Computed values

amorphous Si2N2O with 1.7 NH2, 3.4 OH and 3.4 NH per nm², etch step (*O)Si(OH)3 + H2O(g) → *OH + Si(OH)4(g) (H2O breaking the last Si-O back bond; once the site has reacted with 2 H2O), at the Si that starts bonded to O at 1.62, O at 1.63, O at 1.63 and O at 1.68 Å, whose 1.68 Å bond breaks, 1.18 nm² cell by r2SCAN+rVV10 (remark: this method missed its lab check on barriers; a higher saddle may lie on the way; its edge-sharing tetrahedra may be unusually reactive; one patch of a glass that a learned potential made; one site of one small amorphous model; the surface is metastable, as it has a lower form) -> reaction barrier measured from the adsorbed initial state 1.29 eV, ΔE‡ measured from the separated reactants 0.62 eV
amorphous Ga-Zn oxide (Ga:Zn = 2:1), O atom (bonded to 2 Ga and 1 Zn at 1.82 to 2.02 Å), defect-free, quenched sample 3 by r²SCAN (remark: such values missed their lab check; a learned potential made the glass) -> ¹⁷O quadrupolar coupling constant C_Q 4.06 MHz, asymmetry parameter η of the electric field gradient tensor 0.69
Cl-terminated Ge(001)-(2×1), reaction GeCl2(g) + Cl* → GeCl3* (insertion in a surface bond) at a surface Sn atom next to Ge, 2.56 nm² slab cell by transition-state theory on ωB97M-V//r2SCAN+rVV10 (remark: not checked against measurements) -> base-10 logarithm of the per-site rate (s⁻¹, per free site) of barrier crossing from the gas at 1 Torr and 300 °C -0.9, base-10 logarithm of the per-site rate (s⁻¹, per free site) of barrier crossing from the gas at 1 Torr and 400 °C -0.6, base-10 logarithm of the per-site rate (s⁻¹, per free site) of barrier crossing from the gas at 1 Torr and 500 °C -0.4, base-10 logarithm of the rate constant (s⁻¹) at 300 °C, with the adsorbed state as the initial state 7.8, base-10 logarithm of the rate constant (s⁻¹) at 400 °C, with the adsorbed state as the initial state 8.5, base-10 logarithm of the rate constant (s⁻¹) at 500 °C, with the adsorbed state as the initial state 9.0
AlN, Y_Al–Zn_Al pair, charge 0, spin 1/2, about Cs symmetry, nucleus: Al with 4 N at 1.85 to 1.89 Å, 1.87 Å from the atom with the most spin, mean of 2 alike by DD-PBE0 on HSE06 geometries -> ²⁷Al quadrupolar coupling constant -4.78 MHz, net unpaired spin inside the atomic Voronoi polyhedron -0.003 electrons
N diffusion along the coincidence interface of Ru(0001) with N-terminated WC-type TaN(0001), 16:13 supercell match, relative rotation 13.9°, with the strain (2.2% and 2.2%) applied to TaN by r²SCAN (remark: this method missed its lab check; an idealized interface; some host atoms leave their sites in the lowest form) -> interstitial N migration energy along [2-1-10] 1.12 eV, interstitial N migration energy along [01-10] 1.12 eV
reaction cyclo[CH(Si)CHCHCHCH]* → (Cp)* + Si* on Si-terminated Mo5Si3(110) by r2SCAN+rVV10//rev-vdW-DF2 (remark: not checked against measurements) -> ΔrE for separately adsorbed species 0.52 eV
α-cristobalite SiO₂(101) surface with 4.9 single silanol groups/nm², reaction O-WF5* + tBuOH → O-WF4(OtBu)* + HF (co-reactant's ligand exchange; following O-H* + WF6 → O-WF5* + HF; the grafted W is bonded to one O of the surface), periodic cell with a 1.63 nm² cross section by r2SCAN+rVV10 -> vibrational zero-point contribution to the energy barrier from the adsorbed state -0.10 eV, ZPE correction to the TS energy (relative to separated reactants) -0.08 eV, ZPE correction to the pre-reaction adsorption energy 0.02 eV, ZPE contribution to ΔE_rxn (separated products relative to separated reactants) -0.11 eV
amorphous InZnO_x (In/Zn = 1/2), In atom (bonded to 6 O; 3.85 Å from the defect) at an O vacancy with two H 4.3 Å away (charge 0; as two H on metals; the missing O was bonded to 4 In; the metals nearest to the vacant site are In at 2.2 Å, In at 2.7 Å, In at 2.7 Å, In at 2.9 Å and Zn at 3.0 Å) by r²SCAN (remark: not checked against measurements; a learned potential made the glass; includes a lasting rearrangement of the glass; with the core hole its sign may differ) -> In 1s BE shift (initial state only) vs. mean In BE of the defect-free film 0.03 eV, In 1s BE shift (initial state only, same atom, defective minus pristine) -0.11 eV
wurtzite AlN (0001) slab model (space group P63mc, 7 cation layers, no substrate), 2×2 cell of 33 Å², terminated by 3 OH⁻ (positive face) and 3 H⁺ (negative face), with 1 Al replaced by La in the surface cation layer at the positive face by r2SCAN on r2SCAN+rVV10 geometries (remark: not checked against measurements; includes a lasting rearrangement of the host) -> solution energy (taking up rock-salt LaN and giving off wurtzite AlN) -1.806 eV per La
interstitial H atom beneath the Mo(100) surface, energetically most favourable site 2.15–4.3 Å into the slab, at 1.3 H atoms per square nanometre by rev-vdW-DF2 -> max. host atom displacement 0.12 Å, E_strain(host) 0.22 eV
monoclinic ZrO₂ (space group #14), Oᵢ center, total magnetic moment 0 μB for q = 0 and 1 μB for q = -1 by HISS (remark: a lower electronic state was found; one charge is never the lowest (negative U); such values missed their lab check) -> ΔE_rel at q = 0, initial geometry q = -1 3.47 eV
Ge, V_Ge–Fᵢ pair, at the measured lattice, charge 0, spin 1/2, about Cs symmetry, nucleus: Ge with 3 Ge at 2.46 to 2.57 Å and 1 F at 2.82 Å, 3.75 Å from the atom with the most spin, mean of 2 alike by PBEsol on HSE06 geometries (remark: sensitive to the k-mesh; rough, as it's sensitive to the k-mesh; the isotropic part lacks core polarization) -> a_iso(⁷³Ge) -19.6 MHz, ⁷³Ge anisotropic hf coupling A_aniso (A∥ = A_iso + 2A_aniso) 0.31 MHz